Simulation summary

formula & space group & system & method & result & expt. \\
\hline
Zr$_3$O$_7$ & C2/m, No. 12 & - & r²SCAN+rVV10 & mass per unit volume 5.39 g/cm³; decomposition energy (negative if stable) 69 meV/atom; cohesive energy 7.15 eV/atom & - \\
Lu$_2$WRu$_6$Sn$_3$ & Immm, No. 71 & - & r²SCAN & mass per unit volume 12.51 g/cm³; decomposition energy (negative if stable) -39 meV/atom; cohesive energy 5.76 eV/atom; electronic density of states at the Fermi level N(E$_F$) 0.03 per eV per atom & - \\
Li$_2$Zn$_6$MnFeO$_8$(CO$_3$)$_2$ & P1, No. 1 & - & r²SCAN+U & mass per unit volume 4.37 g/cm³; decomposition energy (negative if stable) 42 meV/atom & - \\
TaNb2Te5 & C2/m & no spin & r²SCAN+rVV10 & mass per unit volume 7.82 g/cm³; cohesive energy 4.80 eV/atom; electronic density of states at the Fermi level N(E$_F$) 0.331 per eV per atom & - \\
BaHgIn$_2$Te$_4$ & P4/nbm, No. 125 & - & r²SCAN+rVV10 & mass per unit volume 6.63 g/cm³; decomposition energy (negative if stable) 4 meV/atom; cohesive energy 3.12 eV/atom & - \\
VAs & P63/mmc & - & r²SCAN+rVV10 & mass per unit volume 6.47 g/cm³; decomposition energy (negative if stable) -81 meV/atom; cohesive energy 4.67 eV/atom; electronic density of states at the Fermi level N(E$_F$) 0.31 per eV per atom & VAs (Pnma): density 6.28 g/cm³ \\
D019 Fe3Sn & P63/mmc & - & r²SCAN & mass per unit volume 8.39 g/cm³; decomposition energy (negative if stable) 64 meV/atom; cohesive energy 4.25 eV/atom; electronic density of states at the Fermi level N(E$_F$) 0.56 per eV per atom & - \\
PdIn & Pm-3m & - & DFT-LDA & mass per unit volume 11.06 g/cm³; decomposition energy (negative if stable) 14 meV/atom; electronic density of states at the Fermi level N(E$_F$) 0.34 per eV per atom & - \\